DFT results

r2SCAN meta-GGA run on Nb3Rh2B4(170) (Immm) finished: work function = 4.49 eV
r2SCAN meta-GGA run on LaNb3O9(001) (C2/m) finished: surface energy γ = 0.97 J m⁻²